Simulation summary

silicon carbide [#216], Si-site Ge impurity at the Lomer edge dislocation with C core, Burgers vector 1/2⟨110⟩, line along ⟨110⟩, glide plane (001), core structure: 5/7 ring, one defect per 12.3 Å of line; r²SCAN (remark: this method missed its lab check in Si; the crystal between the cell's cores is strongly sheared); binding energy to the dislocation (positive if they attract, charge 0): 0.60 eV
Si [Fd-3m], Al on Si's site at the perfect screw dislocation, Burgers vector 1/2⟨110⟩, line along ⟨110⟩, core structure: glide set, reconstructed with a double period, one defect per 15.4 Å of line; HSE06 on r²SCAN geometries (remark: the same calculation in r2SCAN missed its lab check); binding energy to the dislocation (positive if they attract, Fermi level 0.22 eV above the valence band): 0.37 eV; binding energy to the dislocation (positive if they attract, Fermi level 0.95 eV above the valence band): 0.36 eV